Computed values

Within r²SCAN+rVV10, Ag_5 on ML 1T-SnS2 (lowest in energy among the heaped or upright isomers) is found to have a closest Ag···Ag contact within the cluster of 2.71 angstrom, a shortest distance to a surface S atom of 2.49 angstrom, a Q_Bader of the cluster of 1.12 e, a cluster-projected net spin moment, Hirshfeld scheme of 0.0 μB and an adhesion energy of the cluster to the support, without cluster relaxation energy (positive = attractive) of 3.99 eV.
Ag_2 on clean RuAl(110) (most favorable lying-down configuration) was studied in GGA-PBEsol, where its closest Ag···Ag contact within the cluster equals 2.86 angstrom, its shortest distance to a surface Ru atom equals 2.62 angstrom, its Q_Bader of the cluster equals -0.21 e, its cluster-projected net spin moment, Hirshfeld scheme equals 0.0 μB and its adhesion energy of the cluster to the support, without cluster relaxation energy (positive = attractive) equals 4.15 eV.